[r2SCAN meta-GGA] La2AuGe3 (Fmmm), 197Au Mössbauer spectrum: quadrupolar splitting for Au = 0.94 mm/s, main component Vzz of the EFG tensor at Au = 8.82 ×10²¹ V/m², quadrupole asymmetry parameter for gold = 0.06
[r2SCAN with spin–orbit coupling] ZrCo₂Ge₂ (I4/mmm, tetragonal): magnetocrystalline anisotropy constant = 0.019 MJ/m³, magnetocrystalline energy = 0.0044 meV per magnetic atom
[r2SCAN+rVV10] Na₃NpSb₂Te₆ (C2/m, monoclinic), 237Np Mössbauer spectrum: Np IS vs. NpAl₂ = 22 mm/s
[r2SCAN with spin–orbit coupling] Ag₄Bi₂O₅ (Pnna, orthorhombic): conductivity-to-relaxation-time ratio (undoped, a direction, 900 K) = 2.6e-05 ×10¹⁸ per Ω m s, σb/τ (undoped, 900 K) = 8.8e-05 ×10¹⁸ per Ω m s, intrinsic c-axis conductivity per unit relaxation time (σc/τ) at T = 900 K = 7.8e-05 ×10¹⁸ per Ω m s
[HSE06 with spin–orbit coupling] KLiO (Cmce), holes: Seebeck coefficient α for a doping density of 1e+18/cm³ at 600 K = 865 μV/K, Seebeck coefficient α for a doping density of 1e+19/cm³ at 600 K = 666 μV/K, Seebeck coefficient α for a doping density of 1e+20/cm³ at 600 K = 468 μV/K, Seebeck coefficient α for a doping density of 1e+21/cm³ at 600 K = 268 μV/K
[r2SCAN with HSE06 band edges] tetragonal BaTiO3 (P4mm), Ta on Ba's site, in the growth that favours it most (remark: further charges may be stable; By its imaginary polar vibration the perfect crystal would distort at 0 K, and these numbers are for the undistorted form): formation energy (EF = Eg/2) = -1.57 eV
[HSE06 hybrid DFT] stannite Cu₂BeSnS₄, Al dopant on a Sn site (Al_Sn): E(0/1−) - E_VBM = 0.08 eV, E_CBM - E(0/1−) = 1.07 eV
[r2SCAN meta-GGA] TaVRhPt (Pmmm, orthorhombic): quadrupole asymmetry parameter for rhodium = 0.49, main component Vzz of the EFG tensor at Pt = -6.72 ×10²¹ V/m², quadrupole asymmetry parameter for platinum = 0.18
[r2SCAN meta-GGA] TeO₂ (tellurium dioxide) (Ima2, orthorhombic): per-axis rms displacement of Te atoms from equilibrium at 298 K = 0.103 angstrom, per-axis rms displacement of O atoms from equilibrium at 298 K = 0.149 angstrom
[r2SCAN meta-GGA] Fe₂Pd₈Au (Immm, orthorhombic), 197Au Mössbauer spectrum: quadrupolar splitting for Au = 0.16 mm/s, main component Vzz of the EFG tensor at Au = 1.31 ×10²¹ V/m², quadrupole asymmetry parameter for gold = 0.98
[r2SCAN with spin–orbit coupling] Ge₃As₂Te₆ (R3m, rhombohedral), n-type conduction (remark: The undoped crystal's own electrons and holes change the coefficient by 10 μV/K or more up to 10²⁰ per cm³ at 300 K, up to 10²⁰ at 600 K and up to 10²¹ at 900 K, and the second set's often at heavier doping and lower temperature too. Those values, of which some even have their sign reversed, hang on the overlap, and on giving electrons and holes the same relaxation time. r2SCAN can close a real gap. HSE06 gives these bands no gap): Seebeck coefficient α for a doping density of 1e+21/cm³ at 300 K = -21 μV/K
[r2SCAN meta-GGA] ScAuGa (Pnma, orthorhombic), 197Au Mössbauer spectrum: quadrupolar splitting for Au = 2.07 mm/s, main component Vzz of the EFG tensor at Au = 19.5 ×10²¹ V/m², quadrupole asymmetry parameter for gold = 0.02
[r2SCAN meta-GGA] La₂GdMg₃Pt₂Au (Amm2, orthorhombic), 197Au Mössbauer spectrum: quadrupolar splitting for Au = 0.75 mm/s, main component Vzz of the EFG tensor at Au = 7.03 ×10²¹ V/m², quadrupole asymmetry parameter for gold = 0.22
[r2SCAN meta-GGA] ScZrAu₂Zn₂ (P-3m1, trigonal): magnetic Curie temperature = 43 K, molecular-field ordering temperature = 53 K, TCW = 53 K, spin wave (SW) bandwidth WSW = 49 meV
[r2SCAN meta-GGA] ZrAu (P4/nmm, tetragonal): main component Vzz of the EFG tensor at Au = -17.3 ×10²¹ V/m², quadrupole asymmetry parameter for gold = 0.00
[r2SCAN+rVV10] Pr₄Bi₃ (I-43d, cubic): main component Vzz of the EFG tensor at Bi = 17.1 ×10²¹ V/m², quadrupole asymmetry parameter for bismuth = 0.00, absolute value of eQV_zz/h at the bismuth nucleus = 175 MHz, highest ν_NQR(Bi) = 29.1 MHz